DFT results

rSCAN gives the (001) surface of C₂Ca (Cmcm, No. 63) (11.9 Å slab) a work function of 2.39 eV.

PBE gives the (010) surface of C₂Hf₄N₃Zr (Imm2, No. 44) (4.6 Å slab) a work function of 2.74 eV.